Computed values

| Compound | Case | Theory | Remark | Highest-frequency Γ mode without LO–TO splitting [cm-1] |
|---|---|---|---|---|
| B2 VRu | +1% isotropic strain within the (001) plane | SevenNet-l3i5 (machine-learned potential) | without LO-TO splitting | 34 |